1. orthorhombic Bi2 S1 Te2 [Pnma]: r2SCAN+rVV10 density 7.51 g/cm³, energy above competing phases 60 meV/atom, cohesive energy 2.89 eV/atom [experimental value: Bi2 S1 Te2 (tetradymite, R-3m): density 7.581 g/cm³ (natural mineral)]